At the r²SCAN level, Cu2 Si1 (#225) shows a heat of formation of 0.07 eV per atom.

At the HSE06 level, Cu1 Li2 Sb1 (#216) shows a calculated VBM–CBM gap of 0.94 eV.

According to HSE06, Mg1 Na2 S4 Si1 (#121) has a calculated VBM–CBM gap of 4.29 eV.

According to r2SCAN+rVV10, NaAlTe3 (Pnma) has a V/N of 32.5 Å3/atom.

At the r2SCAN+rVV10 level, B1 P1 (#160) shows a bulk modulus of 172 GPa. Measurements on B1 P1 (F-43m) find a bulk modulus of 173 GPa.

According to r²SCAN, Bi2 Cs6 Pt1(101̄1) (#166) has a WF of 1.50 eV.

According to r2SCAN+U, Ir2 Mn1 O4 (#227) has a max. atomic moment of 4.12 Bohr magnetons, a spontaneous magnetization of 0.00 T and an energy gain of the FM state over the most stable alternative spin configuration of -8.1 meV per magnetic atom.

According to phonons at Γ and the response to a field (r2SCAN+rVV10), Au1 Cd1 Cu1 Si1 Te4 (#82) (temperature: 300, bands: hse06, carriers: electrons, doping: 19) has a static dielectric constant used in AMSET of 15.0 and a polar phonon effective energy ħω_eff of 13 meV.

According to r2SCAN+U, Ag1 K1 O12 Te2 V2 (#147) has a heat of formation of -1.60 eV per atom.

At the r2SCAN+U level, As2 Ni1 O6 (#162) (temperature: 300) (remark: without scattering by spins) shows a lattice thermal conductivity along the most conductive direction at 300 K (BTE, r2SCAN+U) of 26.18 W/(m·K), an orientation-averaged κph at 300 K with all elements monoisotopic (Boltzmann transport, r2SCAN with a Hubbard U correction) of 22.71 W/(m·K), a r2SCAN+U phonon thermal conductivity in the a direction at 300 K from Boltzmann transport theory of 26.18 W/(m·K), a b-axis lattice thermal conductivity κl at T = 300 K from Boltzmann transport theory at the r²SCAN+U level of 26.18 W/(m·K) and a κL along c at 300 K (r2SCAN+U, phonon BTE) of 15.18 W/(m·K).

According to r²SCAN, In2 P4 Sn1 Zn1 (#111) has a heat of formation of -0.32 eV per atom.

At the r2SCAN+rVV10 level, Mg2GeSe4 (I-42m) shows a heat of formation of -0.93 eV per atom.

At the r²SCAN level, the (0001) surface of Nb9Ge2Sb (P-3c1) shows a surface energy of 1.98 J/m².

According to r2SCAN+U, Cu2 O4 Ra1 (#65) has a modulus of rigidity of 27 GPa and an elastic modulus (E) of 70 GPa.

At the r²SCAN level, N4 Si3 (#174) shows a calculated Eg (direct) of 4.99 eV. Measurements on N4 Si3 (γ, spinel, Fd-3m) find a band gap of 5.05 eV.

At the G0W0 from r2SCAN level, Ca3 Ge2 Mg1 O14 Te2 (#12) (start: r²SCAN, carriers: holes) shows a mh* (G0W0, lightest direction) of 1.01 m_0, a maximum directional hole effective mass (G₀W₀) of 5.20 m_0, an assured m*_DOS,h (G₀W₀) of 2.50 m_0, a G₀W₀ valence-band complexity factor of 2.2 and an assured Fermi surface complexity factor for holes from G0W0 of 2.1.

At the r2SCAN+rVV10 level, CsRbPb2 (I41/acd) shows a V/N of 44.6 Å3/atom.

At the PBEsol level, C1 N10 O6 Sc17 (#12) shows a V/N of 11.1 Å3/atom.

According to HSE06+D3, RbTiTaO5 (Pnma) has a V/N of 14.2 Å3/atom.

According to perturbation theory (r2SCAN), Ba3 Mg1 S3 Te2 (#189) (temperature: 600, bands: hse06, carriers: electrons, doping: 19) has an ε_inf specified in the AMSET settings of 7.1.

According to r²SCAN, Ba1 Pd4 Sb3(111) (#63) (remark: perhaps lowered by a distortion) has a surface energy of 0.69 J/m².

According to r2SCANh, Cd1 Ga4 N4 O1 (#160) has a calculated Eg (direct) of 2.13 eV, a ρ of 6.41 g/cm^3 and an energy relative to competing phases of 47 meV per atom.

At the r²SCAN level, HfTa2Bi (Cmcm) shows a magnetization M of 0.00 Bohr magnetons per atom.

According to HSE06, As1 Ga2 Hf1 Ir3 Li2 Ta2 (#44) has a magnetization M of 0.00 Bohr magnetons per atom.

At the Boltzmann equation in r2SCAN level, Sc2Ga3O6H(OH) (P2/m) (temperature: 300) shows a r2SCAN average phonon linewidth-to-frequency ratio at 300 K of 90.7 %.

At the r²SCAN level, Sb1 Se3 Sn1 (#164) shows a modulus of rigidity of 13 GPa and an elastic modulus (E) of 34 GPa.

At the optB86b-vdW level, I1 In1 Te1 (#59) shows a ρ of 5.20 g/cm^3, an energy relative to competing phases of 101 meV per atom and a density of states at the Fermi energy of 0.05 per eV per atom. When I1 In1 Te1 (monoclinic, P21/c) is measured, the density is 5.07 g/cm³ (experimental density, not X-ray).

According to r²SCAN, β-ThSiO₄ (temperature: 600) has a c-axis lattice thermal conductivity at 600 K from the Boltzmann transport equation with r2SCAN of 2.54 W/(m·K).

According to r²SCAN, Be2 Nb4 Si1 W1 (#140) has a magnetization M of 0.00 Bohr magnetons per atom.

According to r²SCAN, Ca1 Mn2 Nb3 O9 (#158) has a max. atomic moment of 4.10 Bohr magnetons, a spontaneous magnetization of 0.46 T, a spin polarization ratio at the Fermi energy (absolute value) of 100 % and an energy gain of the FM state over the most stable alternative spin configuration of 44 meV per magnetic atom.

According to r2SCAN, from the optical spectrum, K1 Mg1 Sb1 Te1 (#129) has an intraband plasma frequency of 4.88 eV.

According to Boltzmann equation in r2SCAN, with Ge's mass set to 118.7, Ge1 O2 (#61) (temperature: 300, mass of: Ge, mass: 118.7) has a Tr(κph)/3 at T = 300 K from the phonon Boltzmann equation at the r2SCAN level, with one atomic species assigned a different mass of 20.00 W/(m·K), a largest eigenvalue of κ_lat (r2SCAN, phonon BTE, T = 300 K, one element's mass altered) of 20.18 W/(m·K), a lattice thermal conductivity along the least conductive direction at 300 K (BTE, r2SCAN, one element's atomic mass modified) of 19.70 W/(m·K), a lattice thermal conductivity anisotropy κ_max/κ_min at 300 K with one element's mass changed (BTE, r2SCAN) of 1.02, an orientationally averaged lattice thermal conductivity κl at 300 K with monoisotopic elements and mass substitution on one species (Peierls–Boltzmann equation, r2SCAN) of 20.98 W/(m·K) and a mean relative phonon linewidth at 300 K (BTE, r2SCAN, one element's mass changed) of 0.93 %.